First-principles data

PBEsol (partly with r²SCAN force constants) + T-matrix and Boltzmann transport run on 4H-silicon carbide, Mg interstitial, 4H polytype, charge +2, no free-carrier scattering, averaged over directions (remark: the same calculation in r2SCAN missed its lab check on dopants that give free carriers; the defect's scattering is probably a little low; from a small supercell, whose images affect the defect strongly) finished: threshold defect concentration (10% decrease in lattice thermal conductivity κ_lat, 300 K) = 1.1e+19 cm^-3, threshold defect concentration (50% decrease in lattice thermal conductivity κ_lat, 300 K) = 2.1e+20 cm^-3